Calculated properties

When Ga2Ge2O7 (C2/m, No. 12) is calculated with r2SCAN meta-GGA, the elastic shear modulus is 55.7 GPa, the tensile modulus is 151 GPa, the Poisson's coefficient ν is 0.36, the volumetric mass density is 5.33 g/cc, the bulk modulus under hydrostatic loading is 172 GPa and the universal elastic anisotropy index is 1.6.
When C7H5O2I (P21, No. 4) is calculated with r²SCAN+rVV10, the number of electrons in occupied 5p states per I atom is 4.9 and the centroid of the occupied I 5p PDOS (E_VBM = 0) is -2.15 eV.
When Ba5Bi2Ge (Pnma, No. 62) is calculated with r²SCAN+rVV10, the principal EFG component V_zz at the Ge site is 4.84 ×10²¹ V/m², the electric field gradient asymmetry η at the germanium nucleus is 0.63, the Ge quadrupolar coupling magnitude is 22.9 MHz, the highest-frequency Ge NQR line is 3.69 MHz, the principal EFG component V_zz at the Bi site is 10.4 ×10²¹ V/m² and the electric field gradient asymmetry η at the bismuth nucleus is 0.85.
We ran r²SCAN+rVV10 on HfRa2S2Se2 (I4/mmm, No. 139) and found that its distance to the convex hull is 0.0 meV/atom, its cohesive energy is 5.26 eV/atom, its volumetric mass density is 6.81 g/cc and its formation energy with SOC is -2.170 eV/atom.